r²SCAN+U and HSE06 run on ZrTaVO₆ [P4₂nm, tetragonal] finished: electronic permittivity = 4.77, ionic permittivity = 31.6, refractive index = 2.19, birefringence = 0.093, reflectance below the gap = 0.138, electronic polarisability = 14.0 Å³ per formula unit
r2SCAN meta-GGA run on CaAl2S4 [Fddd] finished: electronic permittivity = 4.55, ionic permittivity = 4.90, refractive index = 2.13, birefringence = 0.113, reflectance below the gap = 0.131, electronic polarisability = 19.8 Å³ per formula unit
r²SCAN and HSE06 run on PdGeF₆ [R3̄, rhombohedral] finished: electronic permittivity = 2.44, ionic permittivity = 2.83, refractive index = 1.56, birefringence = 0.025, reflectance below the gap = 0.048, electronic polarisability = 7.73 Å³ per formula unit
HSE06 hybrid DFT run on La2YScSe6 [P21/c] finished: electronic permittivity = 7.26, refractive index = 2.69, birefringence = 0.079, reflectance below the gap = 0.210, electronic polarisability = 43.3 Å³ per formula unit